DFT results

CH3OH* dissociation to CH3O* and H* on Rh(111) with 1.9 preadsorbed methylcyclopentadienyl groups per nm², cell cross-section 1.57 nm^2 by optB88-vdW//rev-vdW-DF2 (remark: not checked against measurements) → reaction energy with each species adsorbed separately -0.11 eV
HCOOH(ads) → COOH(ads) + H(ads) on Ir(111) with 1.9 nm⁻² of preadsorbed hexafluoroacetylacetonate, 1.61 nm² cell, hfac: hexafluoroacetylacetonate by RPBE//rev-vdW-DF2 (remark: not checked against measurements) → reaction energy with each species adsorbed separately 0.04 eV